Formula; Symmetry; System; Method; Remark; Result
LaIr2Al2; -; (100)-oriented slab, about 8 Å thick (on the ordered crystal's own axes); PBEsol; -; "lattice constant a 4.262 Å; lattice constant b 10.20 Å; mean distance to the nearest neighbour 2.573 Å; height between the outermost atoms 6.791 Å"
Ga2Al5BAs8; Fmm2; neutral As vacancy (site 2 of 4), 32-atom cell; r²SCAN; doubtful; net spin moment of the cell 1 μB